Computed values

- isolated slab with 2 metal-atom layers built from bulk P42/nmc ZrO<sub>2</sub> in the (110) orientation, indexed with a = 3.6 Å, b = 3.6 Å, c = 5.2 Å, no adsorbates, symmetry imposed: r2SCAN+rVV10 (remark: the same calculation in HSE06 missed its lab check; keeps its phase only while its symmetry is held; the k-mesh can miss a band edge) bulk-referenced ionization potential (average of the two surfaces) 7.48 eV
- isolated slab with 8 metal-atom layers built from bulk P42/nmc HfO<sub>2</sub> in the (112) orientation, indexed with a = 3.6 Å, b = 3.6 Å, c = 5.2 Å, clean slab biaxially strained by +3%: r2SCAN+rVV10 (remark: not checked against measurements; the film left that phase as it relaxed, and what it became depends on the search; the k-mesh can miss a band edge) ionisation energy I (mean of top and bottom faces) 7.11 eV, mean electron affinity of the two faces 2.05 eV, computed band gap (counting any surface states) 5.07 eV
- freestanding Hf<sub>0.5</sub>Zr<sub>0.5</sub>O<sub>2</sub> membrane with (100) faces and 6 cation layers, derived from the centrosymmetric Pbcn polymorph, clean film at a biaxial strain of -1.5%, Hf planes alternating with Zr planes, indexed to a 4.9 × 5.7 × 5.2 Å bulk cell: one-shot HSE06 on r2SCAN+rVV10 orbitals and geometries (remark: not checked against measurements; it may have no barrier to the lower form; only metastable; the k-mesh can miss a band edge) ionization energy (IE) on the side with the higher vacuum energy 8.45 eV, IE (lower-E<sub>vac</sub> face) 8.01 eV, electron affinity (E<sub>vac</sub> − E<sub>C</sub>), higher-E<sub>vac</sub> face 3.20 eV, electron affinity of the surface with the lower vacuum level 2.76 eV, computed band gap (counting any surface states) 5.24 eV